Calculated properties

## Cu2ZnSnS4 (I-4, #82), +3% uniaxial strain along [100]
PET-OMAD-S+D3(BJ) (machine-learned potential) results
strain energy: 2.256 meV per atom
tension-positive uniaxial stress: 1.356 GPa

## Al2NP (R3m, #160), +0.8% uniaxial strain along [1-100]
PET-OMat-S (machine-learned potential) results
strain energy: 0.482 meV per atom
tension-positive uniaxial stress: 1.202 GPa

## Ge3Si3N8 (Imm2, #44)
r2SCAN+rVV10 results
calculated band-gap energy: 2.64 eV

## Cr9FeSi6 (I4/m)
PBE results
E_form: -0.17 eV/atom

## Pb2GaVO6 (P4/mmm)
PET-OMat-S (machine-learned potential) results
compression modulus: 152 GPa

## W3Ag (P2/m, #10), +1% biaxial strain in the (001) plane, other dimensions held
PBE results
calculated band-gap energy: 0.00 eV

## Cu2Al3 (Immm, #71)
PBEsol results
cell volume per atom: 13.8 Å^3/atom

## Pd5AuSn2 (Amm2, #38), at 8 GPa
PBEsol results
unit cell dimension a: 4.568 Å
lattice parameter b: 5.643 Å
lattice parameter c: 9.570 Å
D_calc: 13.01 g/cm3
average nearest-neighbor distance ⟨dNN⟩: 2.749 Å
smallest first-neighbour distance of gold: 2.743 Å

## GeSi2O6 (C222, #21), -0.8% biaxial strain in the (001) plane
PBEsol results
longest Ge bond length in the first coordination shell: 1.729 Å
(001) out-of-plane strain: 0.985 %

## Sc3Ti2N3O4 (I-4m2, #119)
PBEsol results
calculated Eg (direct): 0.405 eV

## ZrSiO4 (P4/nbm)
PBEsol results
calculated Eg (direct): 3.516 eV

## AuScSe2 (P3m1)
PBEsol results
D_calc: 6.784 g/cm3
average nearest-neighbor distance ⟨dNN⟩: 2.585 Å
unit cell dimension a: 4.268 Å
lattice parameter c: 6.205 Å
avg. NN distance at the Sc site (4 neighbors): 2.619 Å

## cubic Cs3AlF6, +2% uniaxial strain along [111]
RPBE results
strain energy: 0.097 meV per atom
tension-positive uniaxial stress: 0.026 GPa

## Pb2PtMoF12 (C2/m, #12)
PBE results
E_form: -2.10 eV/atom

## Sn2Si4C5Ge (Pm, #6), +2.4% uniaxial strain along [100]
PET-OMAD-S (machine-learned potential) results
cell volume per atom: 13.4 Å^3/atom

## LaCu2Si2 (I4/mmm, #139)
revPBE results
calculated band-gap energy: 0.00 eV
measured: band gap 0 eV (ThCr2Si2 type, a metal, no gap)